Computed values

[r²SCAN] Co1 Si2 Zr6 (space group P31m), neutral O at an interstitial site, 27-atom supercell: displacement d_max of the most displaced host atom = 0.242 angstrom
[HISS] Pb1 Se2 Sn1 (space group R-3m): calculated direct gap Eg,dir = 0.301 eV
[r2SCAN+SOC] BaLaAu4 (space group P6/mmm): density of states within about 0.2 eV of the Fermi energy = 0.576 states/eV per atom
[r²SCAN] Ag2 Cu1 In1 (space group C2/m): average volume per atom = 16.9 Å³/atom
[r2SCAN+rVV10] rock-salt ZrN (space group Fm-3m), C atom occupying a N lattice site, 1-in-16 replacement: density of states within about 0.4 eV of the Fermi energy = 0.310 states/eV per atom
[PBEsol+DMFT] Y2RuPt3Ga4 (space group P-4m2): largest paramagnetic-state d-shell local moment at long times = 0.000 μB, largest instantaneous d-electron local moment = 1.447 μB
[HSE] Al2 As7 In5 (space group I-4m2), Cd atom occupying an In lattice site (site 3 of 3), 1-in-10 replacement (remark: doubtful: it includes the strain energy of another functional's geometry): substitution energy = 1.27 eV
[r2SCAN+SOC] Au2 In1 Pd1 (space group I-4m2): density of states within about 0.4 eV of the Fermi energy = 0.336 states/eV per atom
[rVV10] W2S3Te (space group Cm) (remark: without LO-TO splitting): top zone-centre optical mode = 391 1/cm
[r2SCAN-L] Al8 Ca3 Y1 (space group P3m1), neutral B at an interstitial site, 36-atom supercell: density of states within about 0.4 eV of the Fermi energy = 0.465 states/eV per atom
[SevenNet-0 (machine-learned potential)] Pd6AlIn (space group Fm-3m): formation energy = -0.52 eV/atom
[GGA-PBEsol] PdNi6 (space group R-3m), (11-20) surface, 6.3 Å film: net spin moment = 0.66 μ_B/atom
[HSE] Co1 Cu3 Mo4 Nb4 Ti4 (space group P-43m): net spin moment = 0.11 μ_B/atom
[r2SCAN+SOC] C1 Mo2 N1 Ta2 (space group P-3m1): formation energy = -0.43 eV/atom
[HSE] Bi6 La1 Y5 (space group C2/m), Te atom occupying a Bi lattice site (site 2 of 2), 1-in-18 replacement (remark: doubtful): density of states within about 0.4 eV of the Fermi energy = 0.142 states/eV per atom
[GGA-PBEsol] Bi4 S2 Sb2 Te7, Cd atom occupying a Bi lattice site (site 2 of 4) in a sheet, x_Cd = 25% (remark: doubtful): WF = 5.37 eV